Computed values

(11-20) Sr<sub>2</sub>YSbO<sub>6</sub> surface (space group R-3), film 5.9 angstroms in thickness / DFT (r2SCAN) / electron affinity χ: 2.7 eV
(110) InGeI<sub>3</sub> surface (space group Cmcm), film 8.3 angstroms in thickness / vdW-DF3-opt1 / electron affinity χ: 3.8 eV
(10-11) GeSi<sub>5</sub> surface (space group R32), d<sub>slab</sub> = 11.1 Å, hydrogen termination / DFT (r2SCAN) / electron affinity χ: 3.4 eV
(11-20) In<sub>3</sub>AlP<sub>4</sub> surface (space group R-3m), film 3.8 angstroms in thickness / DFT (r2SCAN) / electron affinity χ: 4.6 eV
Li2PdI6 (space group P-31m), sheet, 1 layer / r2SCAN+D3(BJ) / electron affinity χ: 5.5 eV
(101) tetragonal hafnia surface, film 5.8 angstroms in thickness / hybrid DFT (HSE06) / electron affinity χ: 1.7 eV; vs experimental value: HfO2 (phase not stated): electron affinity = 2.5 eV
BaBi<sub>2</sub>O<sub>4</sub> (space group R-3m), two-dimensional structure, 1 monolayer / r2SCAN+rVV10 / electron affinity χ: 1.5 eV
(11-20) MgPb<sub>3</sub>S<sub>4</sub> surface (space group R-3m), film 6.1 angstroms in thickness / hybrid DFT (HSE06) / electron affinity χ: 4.1 eV
Ga2AlNP2 (space group I-4m2), (100) surface, 7.3 Å film / r2SCAN+D3(BJ) / electron affinity χ: 4.3 eV
(010) Ga<sub>3</sub>AlP<sub>3</sub>As surface (space group Pmm2), film 9.7 angstroms in thickness / hybrid DFT (HSE06) / electron affinity χ: 4.2 eV
RbK2P (space group Fm-3m), (110) surface, 16.8 Å film / hybrid DFT (HSE06) / electron affinity χ: 1.8 eV
(101) Na<sub>2</sub>PdH<sub>4</sub> surface (space group I4/mmm), film 12.3 angstroms in thickness / DFT (LDA) / electron affinity χ: 2.9 eV
uranyl fluoride, point defect Se<sub>F</sub> in a sheet, substituted fraction x = 1/14 / hybrid DFT (HSE06) (remark: doubtful: the result may have an error that comes from the set-up or the analysis) / electron affinity χ: 6.9 eV
(110) AuSbTe surface (space group C2/c), film 12.6 angstroms in thickness / vdW-DF2 / electron affinity χ: 4.6 eV
(11-20) Sr<sub>2</sub>CuO<sub>2</sub>Br surface (space group R-3m), film 6.0 angstroms in thickness / SG4 / electron affinity χ: 1.7 eV
TiS3, neutral S-on-Ti antisite in a sheet, 32-atom cell / DFT (PBEsol) (remark: doubtful) / electron affinity χ: 4.9 eV
(010) wolframite-type magnesium molybdate surface, film 11.4 angstroms in thickness / DFT (PBEsol) / electron affinity χ: 4.1 eV
bismuth diselenide (space group C2/m), two-dimensional structure, thickness of 3 layers / r2SCAN+D3(BJ) / electron affinity χ: 3.9 eV
(001) La<sub>2</sub>GaN<sub>3</sub> surface (space group C2/c), film 17.8 angstroms in thickness / DFT (LDA) / electron affinity χ: 2.6 eV
(110) Ba<sub>2</sub>SeTe surface (space group P4/mmm), film 16.9 angstroms in thickness / optB86b-vdW / electron affinity χ: 2.8 eV
(010) BeZn<sub>3</sub>SeTe<sub>3</sub> surface (space group Cm), film 6.2 angstroms in thickness / HISS / electron affinity χ: 3.2 eV
ScTaCo2Bi2 (space group Pmn21), (100) surface, 8.6 Å film / DFT (r2SCAN) / electron affinity χ: 3.9 eV
(001) calcium peroxide surface (space group Immm), film 13.7 angstroms in thickness / hybrid DFT (HSE06) / electron affinity χ: 0.8 eV
(100) Cs<sub>2</sub>OsO<sub>2</sub>Cl<sub>4</sub> surface (space group I4/mmm), film 3.6 angstroms in thickness / hybrid DFT (HSE06) / electron affinity χ: 3.3 eV
Tl<sub>2</sub>HSBr, film with its surfaces parallel to the (100) planes, about 12 Å thick, orientation given in the ordered crystal's axes, with potassium in place of the outermost thallium / DFT (PBEsol) / electron affinity χ: 2.7 eV
(0001) beryllium oxide surface (space group P6<sub>3</sub>/m), film 8.3 angstroms in thickness / hybrid DFT (HSE06) / electron affinity χ: 1.1 eV; vs experimental value: BeO (P63mc): electron affinity = 1.5 eV
LiCdBO3 (space group P-1), (001) surface, 5.5 Å film / DFT (PBEsol) / electron affinity χ: 3.1 eV
hafnium disulfide, point defect Te<sub>S</sub> in a sheet, substituted fraction x = 1/24 / WC / electron affinity χ: 5.1 eV
(100) Fr<sub>2</sub>RbNbTe<sub>4</sub> surface (space group I-42m), film 9.2 angstroms in thickness / DFT (PBEsol) (remark: doubtful: the cells may differ in a second way, such as a distortion that only some of them made, so their differences needn't come from the stated change) / electron affinity χ: 3.6 eV
Hf<sub>3</sub>PtS<sub>8</sub>, two-dimensional structure / vdW-DF2 / electron affinity χ: 5.2 eV
(100) In<sub>5</sub>As<sub>2</sub>Sb<sub>3</sub> surface (space group Imm2), film 9.0 angstroms in thickness / HISS / electron affinity χ: 3.7 eV
(010)-oriented Pb4SSeTe2 surface (space group C2/m), 4.4 Å film / hybrid DFT (HSE06) / electron affinity χ: 3.2 eV